Calculated properties

[DFT (LDA)] wurtzite GaN with 6.25% Zn on the cation sublattice compensated by V_N on 2.08% of N sites, fully relaxed Ga₄₅Zn₃N₄₇ supercell, one special quasi-random structure (remark: the same calculation in HSE06 missed its lab check): calculated band gap Eg (counting any defect levels) = 0.86 eV
[HSE06 (partly with r2SCAN force constants) + T-matrix and Boltzmann transport] β-Ga2O3 (space group C2/m), Sb on Ga's site, octahedral Ga site, neutral, 1e20 defects/cm³, averaged over directions (remark: the same calculation in r2SCAN missed its lab check): lattice thermal conductivity κL at 300 K in the mass-only approximation for defect scattering = 15.5 W m-1 K-1, κL (300 K, defect IFC perturbation only) = 13.2 W m-1 K-1
[r2SCAN-D4//PBE0-D3(BJ)] gas-phase reaction Hf(NHMe)(NMe2)3 → HfH(NMe2)3 + HN=CH2 (remark: not checked against measurements): molar enthalpy of reaction, Δ_rH_m, at 298 K = 204.4 kJ mol⁻¹
[HSE06 ΔSCF on r2SCAN geometries] non-crystalline In-Zn oxide of metal composition In:Zn = 1:3, In atom (neighbours O at 2.07, 2.22, 2.27, 2.27 and 2.37 Å; H at 1.73 Å; nearest metal Zn at 2.90 Å; 1.73 Å from the defect) at an O vacancy holding one H (charge -1; as H on metal; the missing O was bonded to 3 In and 1 Zn; nearest metals In at 1.7 Å, Zn at 2.0 Å, Zn at 2.2 Å, Zn at 2.7 Å and Zn at 3.0 Å) (remark: not checked against measurements; a learned potential made the glass; it may ionize in a larger cell; metals trap two of the electrons, and in HSE06 such forms are almost never as stable as charge +1; without the cell's charged background, about 0.2 eV higher per unit of positive charge): ΔBE(In 3d) relative to the In mean in the defect-free film = -0.24 eV
[DFT (LDA)] a 3-layer stack of WSe2 in AbA CaC AbA stacking, sites lettered from the bottom, anions in capitals, in an applied vertical field D/ε0, positive upward, atoms held fixed, steps are vacuum above minus below, without the applied field's own drop (remark: not checked against measurements): electrostatic potential step at D/ε0 = -2 V/nm = -3372.5 mV, electrostatic potential step at D/ε0 = -1 V/nm = -1686.3 mV, electrostatic potential step at D/ε0 = -0.4 V/nm = -674.5 mV, electrostatic potential step at D/ε0 = 0 V/nm = 0.0 mV, electrostatic potential step at D/ε0 = 0.4 V/nm = 674.5 mV, electrostatic potential step at D/ε0 = 1 V/nm = 1686.3 mV
[LAK on r2SCAN geometries] amorphous InGaZnO4, Ga atom (bonded to 5 O; 2.99 Å from the defect) at interstitial H (charge +1; as a hydroxyl; nearest metals In at 2.4 Å, Zn at 2.5 Å, Zn at 2.6 Å, In at 2.6 Å and Ga at 2.7 Å) (remark: such values missed their lab check; a learned potential made the glass): ⁷¹Ga NMR quadrupolar coupling parameter C_Q = -18.2 MHz
[optB88-vdW//rev-vdW-DF2] the reaction MoH2(EtCp)2(g) + 4 chd(g) → Mo(s) + 4 C6H6(g) + 7 C2H4(g), chd: 1,3-cyclohexadiene (remark: this method missed its lab check, putting depositions too far uphill): reaction energy (electronic) = 1.37 eV, free energy of reaction, ΔGr, at 200 °C and a partial pressure of 1 bar for each gas = -3.54 eV, free energy of reaction, ΔGr, at 300 °C and a partial pressure of 1 bar for each gas = -4.49 eV, free energy of reaction, ΔGr, at 400 °C and a partial pressure of 1 bar for each gas = -5.43 eV
[ωB97X-D3(BJ)] gaseous SiHBrI2⁻, doublet, anion of: bromodiiodosilane: q_Hirshfeld(Si) = 0.06 e, q_Hirshfeld(H) = -0.10 e, q_Hirshfeld(Br) = -0.24 e, Hirshfeld charge q(I) per atom = -0.36 e, spin population (Hirshfeld) of the silicon atom = 0.43, spin population (Hirshfeld) of the hydrogen atom = 0.02